Simulation summary

[RuF(H2O)5]³⁺ dissolved in water (octahedral, triplet) was studied in ωB97M-V/SMD//B3LYP-D4 with no outer waters, where its intrinsic atomic orbital charge on Ru equals 1.85 e, its intrinsic atomic orbital charge on the F ligand equals -0.43 e, its mean intrinsic atomic orbital charge per water ligand equals 0.32 e, its intrinsic atomic orbital charge on the most positive H equals 0.475 e and its spin population on Ru equals 1.65.